According to ωB97M-V//ωB97X-D3(BJ), gaseous Mg(iPr)2 (name: diisopropylmagnesium) has a Mg 3s component of the MO hosting the attached electron after geometry relaxation of the anion of 42 %, a C 2p component of the MO hosting the attached electron after geometry relaxation of the anion of 13 %, a C 2s component of the MO hosting the attached electron after geometry relaxation of the anion of 6 %, a fraction of the relaxed anion's excess-electron orbital outside the occupied free-atom shells of 38 % and a r_rms of the extra electron's orbital in the relaxed anion of 2.9 Å.

According to r2SCAN, a Zn atom (bonded to 4 O; 3.38 Å from the defect) at an O vacancy holding one H (charge +1; as H on metal; the missing O was bonded to 2 Ga and 1 Zn; nearest metals Ga at 1.9 Å, Ga at 2.0 Å, Zn at 2.6 Å, Zn at 3.0 Å and Zn at 3.4 Å) in amorphous Ga-Zn oxide (Ga:Zn = 1:5) (remark: such values missed their lab check; a learned potential made the glass) has a ⁶⁷Zn NMR quadrupolar coupling parameter C_Q of 19.4 MHz and an asymmetry parameter η of the electric field gradient tensor of 0.48.

According to LDA, rutile TiO2 with 1 Nd for Ti and 1 interstitial H in 16 formula units (lowest arrangement found, stress-free, space group P1) (remark: not checked against measurements; the rutile cell is partly reconstructed; the rutile cell can't hold a distortion that may lower it; 4f levels left out) has a theoretical Eg of 1.94 eV.

According to PBEsol on r²SCAN geometries, Nb replacing Mo (NbMo) in trimolybdenum silicide (Mo3Si) [#223] (remark: not checked against measurements) has a Nb impurity formation energy, referenced to bulk Nb and bulk Mo of -0.34 eV.

According to PBEsol, polar orthorhombic HfO2 (space group 29) with a cation-site Ti fraction of 12.5% (Hf28Ti4O64 SQS supercell, one configuration, matched to the polar phase's (001) plane at -2% biaxial strain, own lowest-energy orientation) (remark: not checked against measurements) has a ΔE relative to the polar Pca2_1 film of -18.8 meV per formula unit.

According to r²SCAN on HSE06 geometries, La on Al's site next to La on Al's site in α-Al2O3 [R-3c] (charge -1, spin 1/2, about C1 symmetry, nucleus: O with 3 Al at 1.81 to 2.01 Å and 1 La at 2.45 Å, 2.45 Å from the atom with the most spin) (remark: in a test radical the isotropic part was over 25% off the all-electron value) has an isotropic part of the ¹⁷O hyperfine tensor of -57.0 MHz and an anisotropic ¹⁷O hyperfine coupling constant b (A∥ = a + 2b) of -3.30 MHz.

At the r2SCAN level, Ge on Zr's site in ZrC [Fm-3m] (rich limits set by the pure elements or spontaneous vacancies, ignoring other compounds) (remark: not checked against measurements) shows a solution energy of Ge under Zr-rich conditions, relative to bulk Ge of 5.87 eV and a solution energy of Ge under C-rich conditions, relative to bulk Ge of 4.73 eV.

At the HSE06 (partly with r²SCAN force constants) + T-matrix and Boltzmann transport level, Au replacing Ga (AuGa) in zincblende gallium arsenide [#216] (neutral charge state, spin moment 2 μB, defect density 1×10²⁰ cm⁻³) (remark: the same calculation in r2SCAN missed its lab check; leaves out scattering by the defect's spin or reorientation; rough, as its electronic state depends on the k-points) shows a mean phonon-defect scattering rate at 0.5 THz (mass perturbation only) of 0.038 ns⁻¹, a mean phonon-defect scattering rate at 1 THz (mass perturbation only) of 1.0 ns⁻¹, a mean phonon-defect scattering rate at 1.5 THz (mass perturbation only) of 20 ns⁻¹, a mean phonon-defect scattering rate at 2 THz (mass perturbation only) of 69 ns⁻¹, a mean phonon-defect scattering rate at 3 THz (mass perturbation only) of 25 ns⁻¹ and a mean phonon-defect scattering rate at 4 THz (mass perturbation only) of 7.9 ns⁻¹.

According to HSE06 on r²SCAN geometries, an In atom (bonded to 6 O; to 5 O without the defect; 2.86 Å from the defect) at interstitial H (charge +1; as a hydroxyl; nearest metals Ga at 2.4 Å, Ga at 2.6 Å, Ga at 2.6 Å, In at 2.6 Å and In at 2.9 Å) in a-InGaZnO (In:Ga:Zn = 3:2:1) (remark: such values missed their lab check, which had only other elements; a learned potential made the glass) has an indium-115 quadrupolar coupling C_Q of 200 MHz.

At the r²SCAN+rVV10 level, the band of the Hf-N stretch of N bonded to two C and Hf (mixed with the motion of the slab's own bonds; the lower in wavenumber of 2 such; one mode per cell) at the reacting site after the step N-H* + Hf(NEtMe)4 → N-Hf(NEtMe)3* + HNEtMe on Si(100)-(2×1) with coadsorbed NH2 and H (one pair per dimer, all NH2 along one edge of the dimer row) (1.2 nm² per periodic cell) (remark: the product may have lower forms; less sure, as it couples to atoms that were held) shows a harm. freq. of 317 1/cm.

According to r²SCAN+rVV10, the band of the antisymmetric N-C stretch of CH3 bonded to N (mixed with the rock of CH3 bonded to N; 2 modes per cell) at the reacting site after the step N-H* + HfCp(NMe2)3 → N-Hf(C5H5)(NMe2)2* + HNMe2 on (0001) face of beta-Si3N4 carrying 6.0 NH2 sites and 6.0 NH sites per nm² (1.5 nm² per periodic cell) (remark: such values missed their lab check in r2SCAN+rVV10; the product may have lower forms) has an intensity-weighted average harmonic wavenumber of 1157 1/cm.

According to PBEsol, the band of the C-H stretch of CH2 bonded to C and N (the higher in wavenumber of 2 such; one mode per cell) at the reacting site after the step Hf(NEtMe)4 → Hf(NEtMe)3* + NEtMe* on clean p(2×2)-reconstructed Ge(100) surface with asymmetric dimers (1.3 nm² per periodic cell) (remark: another conformer than in r2SCAN+rVV10; the product may have lower forms) has a harm. freq. of 2931 1/cm.